Computed values

compound & space group & method & remark & result \\
\hline
Cs$_{2}$Sn$_{2}$O$_{3}$ & #166 & r2SCAN meta-GGA & - & total magnetic moment per atom 0.00 μB per atom \\
Sc$_{6}$Ni$_{13}$Pt$_{3}$Si$_{7}$ & #160 & r2SCAN meta-GGA & the magnetic order is undecided & maximum on-site magnetic moment 0.07 μ_B; μ_0M_s 0.02 T; modulus of the electron spin polarization P(E$_{F}$) 6 %; FM stabilisation energy against the most favourable competing order 0.0 meV per magnetic atom \\
Sn$_{3}$GeS$_{8}$ & #166 & r2SCAN+rVV10 & - & calculated energy band gap 0.95 eV \\
Al$_{3}$SbTe$_{3}$ & #7 & HSE06 hybrid DFT & - & calculated energy band gap 1.80 eV \\